Computed values

formula  system  theory  remark  stable charge across the gap of Si [e]
near-interface O vacancy in SiO2/Si(111)  a-SiO2 side, 5.1 Å from interface 2, site with 2 Si nearest neighbors  r2SCAN meta-GGA  one site in one model; shallow levels aren't counted  0.00